formula; space group; theory; remark; result
DyHoGeCl2; P3m1; r2SCAN+rVV10; 4f levels left out; "formation energy relative to the convex hull 0.0 meV/atom; density ρ 6.07 g cm⁻³"
HfVFe₄; F4̄3m, #216; DFT (r2SCAN); -; electronic density of states at the Fermi level N(EF) 0.83 per eV per atom